Computed values

InSiTe$_3$ (space group P-31m), Zn atom occupying an In lattice site ($\mathrm{Zn_{In}}$), 1 of 6 replaced | HSE06+D3(BJ) (remark: doubtful: the run may have ended in a false, metastable or unconverged electronic or spin state) | calculated widest gap near the Fermi level 0.816 eV
Cu3AsS4 (space group P-43m), In substituting for As, 1 in 4 | DFT-HSE06 | substitution energy -0.64 eV
WMo$_2$O$_6$ (space group P4$_2$/mnm) | GAM (remark: doubtful: it includes the strain energy of another functional's geometry) | energy of formation -1.36 eV per atom
Nb$_2$VWC$_3$ (space group R3m), neutral native Nb interstitial ($\mathrm{Nb_{i}}$), 28 atoms/cell | DFT-r2SCAN (remark: doubtful: a label or description may not fit the structure that was computed) | density of states within about 0.4 eV of the Fermi level 0.428 states/eV per atom
(1 1 0)-oriented K$_2$MnHgCl$_6$ surface (space group P-1), 14.4 Å thin film | GAM (remark: not the ground state) | largest spin moment on one atom 4.486 μB
TaSe2, Te substituting for Se in a sheet, 1 in 24 | BEEF-vdW | work function 5.63 eV
(11-20)-oriented CaRhSb$_2$ surface (space group R3m), 8.5 Å thin film | r²SCAN+rVV10 (remark: doubtful: it includes the strain energy of another functional's geometry) | surface energy 0.90 J/m²
Pb3Se2S (space group Cmcm) | MACE-MPA-0 (machine-learned potential) | shear modulus (Hill average) 19.42 GPa | Young's modulus (Hill average) 50.97 GPa | highest zone-centre vibration of the computed cell 171.8 cm⁻¹ | energy of mixing from PbS and PbSe in the P63/mmc structure -1.726 meV/atom | Poisson's ratio (Hill average) 0.312 | longitudinal speed of sound in a polycrystal 3.058 km/s
(0 1 0)-oriented HgZn$_2$Te$_3$ surface (space group Cc), 6.6 Å thin film | DFT-HSE06 | calculated smallest direct gap 2.112 eV
AuPO$_4$ (space group C2/c) | DFT-HSE06 | calculated widest gap near the Fermi level 3.611 eV | calculated gap between filled and empty levels 3.611 eV
Ta$_4$Nb$_5$ (space group P-3m1), Pb atom occupying a Ta lattice site ($\mathrm{Pb_{Ta}}$) (next to 8 Nb), 1 of 16 replaced | DFT-PBEsol | density of states within about 0.4 eV of the Fermi level 1.238 states/eV per atom
YFe$_4$As$_2$ (space group P4$_2$/mnm) | PBEsol+DMFT | largest lasting moment of a d shell in the paramagnet 0.682 μB | largest instantaneous moment of a d shell 1.896 μB | mass enhancement of the quasiparticles 1.878
Nb$_3$AgHg (space group Fmm2) | HISS | volume 18.2 Å³ per atom
UNi2P2 (space group I4/mmm) | DFT-PBEsol | lattice constant a 3.709 Å | lattice constant c 9.851 Å
NbAu2 (space group I4/mmm) | DFT-PBEsol | shear modulus (Hill average) 53.27 GPa | Young's modulus (Hill average) 146.0 GPa | elastic constant C11 233.5 GPa | elastic constant C12 157.1 GPa | elastic constant C13 166.2 GPa | elastic constant C33 247.8 GPa
(112̄0)-oriented Bi1 K2 Rb1 surface (space group P6̄m2), 6.2 Å film | HISS+SOC | ionization potential 2.04 eV